With harmonic transition-state theory on rev-vdW-DF2, we obtain for SiBr₂Cl(ads) → SiBrCl(ads) + Br(ads) on Si-terminated tetragonal MoSi₂(112) (remark: this method missed its lab check on barriers) a 200 °C forward rate constant, log10(k/s⁻¹) of 11.4, a 300 °C forward rate constant, log10(k/s⁻¹) of 11.6, a 400 °C forward rate constant, log10(k/s⁻¹) of 11.7 and a base-10 logarithm of the per-site reverse rate constant in s⁻¹ at 300 °C and unit coverages of 8.0.